Simulation summary

Within PBE+D3(BJ), rhombohedral MgZnO2(11-20) (R-3m, no. 166) (7.6 Å film) is found to have an ionization potential (IP) of 4.54 eV.
Within WC, BaS (P63/mmc) (remark: doubtful: it includes the strain energy of another functional's geometry) is found to have a ΔHf of -2.21 eV per atom. As measured, BaS (Fm-3m) has a formation enthalpy of -110 kcal/mol, or -2.39 eV/atom (298 K).